Simulation summary

Task: estimate the LDA result for rutile-phase TiO2 containing 1 Ga and 1 Sb in place of Ti atoms per 16 formula units (lowest-energy configuration found, zero stress, Fmm2, ideal rutile axes a ≤ b) (remark: the same calculation in r2SCAN+rVV10 missed its lab check; the cell is polar, so this may be a frozen ferroelectric's response; undoped rutile TiO2 comes out much too soft).
Answer: soft-mode frequency along a 63 cm-1, soft-mode frequency along b 63 cm-1, soft-mode frequency along c 77 cm-1, soft-mode share of the ionic permittivity along a 0.23, soft-mode share of the ionic permittivity along b 0.23 and soft-mode share of the ionic permittivity along c 0.32

Q: What does r²SCAN+rVV10 give for TiO2:W (rutile, 2 W_Ti and 1 V_Ti in 16 formula units) (lowest arrangement found, stress-free, space group Fmmm, the ideal rutile cell's axes a ≤ b) (remark: this method missed its lab check; functionals disagree on whether it's polar; undoped rutile TiO2 comes out much too soft)?
A: The soft-mode frequency along a is 57 cm-1, the soft-mode frequency along b is 57 cm-1, the soft-mode frequency along c is 57 cm-1, the soft-mode share of the ionic permittivity along a is 0.16, the soft-mode share of the ionic permittivity along b is 0.16 and the soft-mode share of the ionic permittivity along c is 0.66.

Task: estimate the PBEsol result for perovskite-phase BaTiO3 with Sr occupying 4 of the Ba sites and Zr occupying 4 of the Ti sites in 8 formula units (single stress-free SQS cell, P1, axes apc ≤ bpc ≤ cpc) (remark: the same calculation in r2SCAN+rVV10 missed its lab check; the cell is polar, so this may be a frozen ferroelectric's response).
Answer: soft-mode frequency along a 58 cm-1, soft-mode frequency along b 108 cm-1, soft-mode frequency along c 67 cm-1, soft-mode share of the ionic permittivity along a 0.23, soft-mode share of the ionic permittivity along b 0.17 and soft-mode share of the ionic permittivity along c 0.15

Q: What does r²SCAN+rVV10 give for perovskite BaZrO3 with 1 Al for Zr and 1 Ta for Zr in 8 formula units (lowest arrangement found, stress-free, space group Pm-3m, pseudocubic axes a ≤ b ≤ c) (remark: this method missed its lab check)?
A: The soft-mode frequency along a is 124 cm-1, the soft-mode frequency along b is 124 cm-1, the soft-mode frequency along c is 124 cm-1, the soft-mode share of the ionic permittivity along a is 0.54, the soft-mode share of the ionic permittivity along b is 0.54 and the soft-mode share of the ionic permittivity along c is 0.54.

Q: What does r²SCAN+rVV10 give for rock-salt MgO with 6 Be for Mg in 16 formula units (lowest arrangement found, stress-free, space group P1, pseudocubic axes a ≤ b ≤ c) (remark: this method missed its lab check; the rock-salt cell is probably only metastable; the rock-salt cell is far from its ideal form)?
A: The soft-mode frequency along a is 618 cm-1, the soft-mode frequency along c is 118 cm-1, the soft-mode share of the ionic permittivity along a is 0.06 and the soft-mode share of the ionic permittivity along c is 0.60.

Task: estimate the PBEsol result for rock-salt MgO with 2 Li for Mg and 2 F for O in 16 formula units (lowest arrangement found, stress-free, space group Fmmm, pseudocubic axes a ≤ b ≤ c) (remark: the same calculation in r2SCAN+rVV10 missed its lab check).
Answer: soft-mode frequency along a 276 cm-1, soft-mode frequency along b 401 cm-1, soft-mode frequency along c 401 cm-1, soft-mode share of the ionic permittivity along a 0.28, soft-mode share of the ionic permittivity along b 0.21 and soft-mode share of the ionic permittivity along c 0.21

Task: estimate the LDA result for a rocksalt MgO/CaO (111) superlattice (alternating 3 and 1 cation layers, zero stress, space group R-3m, pseudocubic axes with a ≤ b ≤ c) (remark: the same calculation in r2SCAN+rVV10 missed its lab check).
Answer: soft-mode frequency along a 359 cm-1, soft-mode frequency along b 359 cm-1, soft-mode frequency along c 359 cm-1, soft-mode share of the ionic permittivity along a 0.11, soft-mode share of the ionic permittivity along b 0.11 and soft-mode share of the ionic permittivity along c 0.11

Task: estimate the PBEsol result for a perovskite (BaTiO3)_8 cell with Gd occupying 2 of the Ba positions and 1 more left vacant (most favorable arrangement found, cell and ions relaxed, space group P4mm, referred to pseudo-cubic axes a ≤ b ≤ c) (remark: the same calculation in r2SCAN+rVV10 missed its lab check; functionals give different forms of the perovskite cell; the cell is polar, so this may be a frozen ferroelectric's response).
Answer: soft-mode frequency along a 184 cm-1, soft-mode frequency along b 184 cm-1, soft-mode frequency along c 169 cm-1, soft-mode share of the ionic permittivity along a 0.29, soft-mode share of the ionic permittivity along b 0.29 and soft-mode share of the ionic permittivity along c 0.27